According to PBE0-D3(BJ), the gas-phase reaction IrCp(chd) → Ir(chd) + Cp (chd: 1,3-cyclohexadiene) (remark: not checked against measurements) has a bond strength as the dissociation enthalpy at T = 298 K of 521.9 kJ/mol and an entropy change of the reaction at 298 K and 1 bar of 220 J/(mol K).
At the CCSD(T)//PBE0-D3(BJ) level, the gas-phase reaction Hf(iPr)4 → Hf(iPr)3 + iPr (remark: not checked against measurements) shows a bond strength as the dissociation enthalpy at T = 298 K of 311.5 kJ/mol.
According to ωB97M(2)//PBE0-D3(BJ), the gas-phase reaction AsCl2(OMe) → AsCl2 + OMe (remark: not checked against measurements) has a bond strength as the dissociation enthalpy at T = 298 K of 317.0 kJ/mol.
According to ωB97M-V//PBE0-D3(BJ), the gas-phase reaction NbF5(PMe3) → NbF5 + PMe3 (remark: not checked against measurements) has a bond strength as the dissociation enthalpy at T = 298 K of 107.7 kJ/mol, a Gibbs free energy change of the reaction at 298 K and 1 bar of 66 kJ/mol, a Gibbs free energy change of the reaction at 500 K and 1 bar of 35 kJ/mol and a Gibbs free energy change of the reaction at 700 K and 1 bar of 5 kJ/mol.
According to ωB97M-V//PBE0-D3(BJ), the gas-phase reaction ZrFCl3 → ZrFCl2 + Cl (remark: not checked against measurements) has a bond strength as the dissociation enthalpy at T = 298 K of 479.0 kJ/mol, a Gibbs free energy change of the reaction at 298 K and 1 bar of 437 kJ/mol, a Gibbs free energy change of the reaction at 500 K and 1 bar of 408 kJ/mol and a Gibbs free energy change of the reaction at 700 K and 1 bar of 380 kJ/mol.
According to ωB97M(2)//PBE0-D3(BJ), the gas-phase reaction GaMe3(PH3) → GaMe3 + PH3 (remark: this method missed its lab check) has a bond strength as the dissociation enthalpy at T = 298 K of 29.2 kJ/mol.
At the PBE0-D3(BJ) level, the gas-phase reaction TiBr → Ti + Br (remark: a ground state's spin is unsure) shows a bond strength as the dissociation enthalpy at T = 298 K of 396.9 kJ/mol and an entropy change of the reaction at 298 K and 1 bar of 93 J/(mol K).
At the CCSD(T)//PBE0-D3(BJ) level, the gas-phase reaction W(CO)5(py) → W(CO)4(py) + CO (py: pyridine) shows a bond strength as the dissociation enthalpy at T = 298 K of 165.3 kJ/mol.
At the r2SCAN-D4//PBE0-D3(BJ) level, the gas-phase reaction Mg(tBu)2 → Mg(tBu) + tBu (remark: not checked against measurements) shows a bond strength as the dissociation enthalpy at T = 298 K of 153.3 kJ/mol.
According to CCSD(T)//PBE0-D3(BJ), the gas-phase reaction SiH3 → SiH2 + H has a bond strength as the dissociation enthalpy at T = 298 K of 288.2 kJ/mol.
At the ωB97M-V//PBE0-D3(BJ) level, the gas-phase reaction AlCl2(NSi2H6) → AlCl2 + NSi2H6 (NSi2H6: disilylamido) (remark: not checked against measurements) shows a bond strength as the dissociation enthalpy at T = 298 K of 471.7 kJ/mol, a Gibbs free energy change of the reaction at 298 K and 1 bar of 415 kJ/mol, a Gibbs free energy change of the reaction at 500 K and 1 bar of 377 kJ/mol and a Gibbs free energy change of the reaction at 700 K and 1 bar of 340 kJ/mol.
According to CCSD(T)//PBE0-D3(BJ), the gas-phase reaction Ir(allyl)(chd) → Ir(chd) + allyl (chd: 1,3-cyclohexadiene) (remark: not checked against measurements; the program warned about an electronic state) has a bond strength as the dissociation enthalpy at T = 298 K of 400.8 kJ/mol.
According to r2SCAN-D4//PBE0-D3(BJ), the gas-phase reaction W(C2H4)(CO)5 → W(C2H4)(CO)4 + CO (remark: this method missed its lab check) has a bond strength as the dissociation enthalpy at T = 298 K of 167.1 kJ/mol.
According to r2SCAN-D4//PBE0-D3(BJ), the gas-phase reaction In(dmae) → In + dmae (dmae: 2-dimethylaminoethoxo) (remark: not checked against measurements; spin-orbit coupling is treated only roughly) has a bond strength as the dissociation enthalpy at T = 298 K of 340.7 kJ/mol.
At the PBE0-D3(BJ) level, the gas-phase reaction Cd(NEt2)2 → Cd(NEt2) + NEt2 (remark: not checked against measurements) shows a bond strength as the dissociation enthalpy at T = 298 K of 214.2 kJ/mol and an entropy change of the reaction at 298 K and 1 bar of 190 J/(mol K).
At the PBE0-D3(BJ) level, the gas-phase reaction ZnCl(OH) → ZnCl + OH (remark: not checked against measurements) shows a bond strength as the dissociation enthalpy at T = 298 K of 388.9 kJ/mol and an entropy change of the reaction at 298 K and 1 bar of 140 J/(mol K).
According to r2SCAN-D4//PBE0-D3(BJ), the gas-phase reaction TeCl2 → TeCl + Cl (remark: spin-orbit coupling is treated only roughly) has a bond strength as the dissociation enthalpy at T = 298 K of 251.8 kJ/mol.
According to PBE0-D3(BJ), the gas-phase reaction In(SiH3)Cl2 → In(SiH3)Cl + Cl (remark: not checked against measurements) has a bond strength as the dissociation enthalpy at T = 298 K of 375.9 kJ/mol and an entropy change of the reaction at 298 K and 1 bar of 147 J/(mol K).
According to r2SCAN-D4//PBE0-D3(BJ), the gas-phase reaction CCl → C + Cl has a bond strength as the dissociation enthalpy at T = 298 K of 419.6 kJ/mol.
According to ωB97M-V//PBE0-D3(BJ) in PySCF, the gas-phase reaction AlH2(NHMe) → AlH2 + NHMe (remark: not checked against measurements) has a bond strength as the dissociation enthalpy at T = 298 K of 430.9 kJ/mol.
According to ωB97M-V//PBE0-D3(BJ), the gas-phase reaction Ga(dmp) → Ga + dmp (dmp: 3-dimethylaminopropyl) (remark: not checked against measurements) has a bond strength as the dissociation enthalpy at T = 298 K of 286.1 kJ/mol, a Gibbs free energy change of the reaction at 298 K and 1 bar of 243 kJ/mol, a Gibbs free energy change of the reaction at 500 K and 1 bar of 212 kJ/mol and a Gibbs free energy change of the reaction at 700 K and 1 bar of 181 kJ/mol.
At the ωB97M-V//PBE0-D3(BJ) level, the gas-phase reaction SiCl2(NCMe) → SiCl2 + MeCN (NCMe: acetonitrile) (remark: not checked against measurements) shows a bond strength as the dissociation enthalpy at T = 298 K of 36.9 kJ/mol, a Gibbs free energy change of the reaction at 298 K and 1 bar of -3 kJ/mol, a Gibbs free energy change of the reaction at 500 K and 1 bar of -33 kJ/mol and a Gibbs free energy change of the reaction at 700 K and 1 bar of -62 kJ/mol.
According to PBE0-D3(BJ), the gas-phase reaction Hf(NMe2)4(py) → Hf(NMe2)4 + pyridine (py: pyridine) (remark: not checked against measurements) has a bond strength as the dissociation enthalpy at T = 298 K of 55.9 kJ/mol and an entropy change of the reaction at 298 K and 1 bar of 188 J/(mol K).
At the PBE0-D3(BJ) level, the gas-phase reaction SnMe3(OMe) → SnMe3 + OMe (remark: not checked against measurements) shows a bond strength as the dissociation enthalpy at T = 298 K of 321.1 kJ/mol and an entropy change of the reaction at 298 K and 1 bar of 157 J/(mol K).
At the r2SCAN-D4//PBE0-D3(BJ) level, the gas-phase reaction TaI2 → TaI + I (remark: a ground state's spin is unsure; spin-orbit coupling is treated only roughly) shows a bond strength as the dissociation enthalpy at T = 298 K of 390.4 kJ/mol.
According to PBE0-D3(BJ), the gas-phase reaction InBr3(OMe2) → InBr3 + Me2O (remark: this method missed its lab check) has a bond strength as the dissociation enthalpy at T = 298 K of 84.1 kJ/mol and an entropy change of the reaction at 298 K and 1 bar of 148 J/(mol K).
According to ωB97M-V//PBE0-D3(BJ), the gas-phase reaction Si(NMe2)3(dmp) → Si(NMe2)3 + dmp (dmp: 3-dimethylaminopropyl) (remark: not checked against measurements) has a bond strength as the dissociation enthalpy at T = 298 K of 385.1 kJ/mol, a Gibbs free energy change of the reaction at 298 K and 1 bar of 317 kJ/mol, a Gibbs free energy change of the reaction at 500 K and 1 bar of 268 kJ/mol and a Gibbs free energy change of the reaction at 700 K and 1 bar of 219 kJ/mol.
At the ωB97M(2)//PBE0-D3(BJ) level, the gas-phase reaction TeI → Te + I (remark: spin-orbit coupling is treated only roughly) shows a bond strength as the dissociation enthalpy at T = 298 K of 178.0 kJ/mol.
At the CCSD(T)//PBE0-D3(BJ) level, the gas-phase reaction NbPhCl4 → NbCl4 + Ph (remark: not checked against measurements) shows a bond strength as the dissociation enthalpy at T = 298 K of 211.6 kJ/mol.
According to CCSD(T)//PBE0-D3(BJ), the gas-phase reaction TiCl3(OSiH3) → TiCl3 + OSiH3 (remark: not checked against measurements) has a bond strength as the dissociation enthalpy at T = 298 K of 470.6 kJ/mol.
According to ωB97M-V//PBE0-D3(BJ), the gas-phase reaction Cr(PF3)6 → Cr(PF3)5 + PF3 (remark: this method missed its lab check) has a bond strength as the dissociation enthalpy at T = 298 K of 188.4 kJ/mol, a Gibbs free energy change of the reaction at 298 K and 1 bar of 120 kJ/mol, a Gibbs free energy change of the reaction at 500 K and 1 bar of 73 kJ/mol and a Gibbs free energy change of the reaction at 700 K and 1 bar of 26 kJ/mol.
At the r2SCAN-D4//PBE0-D3(BJ) level, the gas-phase reaction Mg(MeCp)2 → Mg(MeCp) + MeCp (remark: not checked against measurements) shows a bond strength as the dissociation enthalpy at T = 298 K of 312.0 kJ/mol.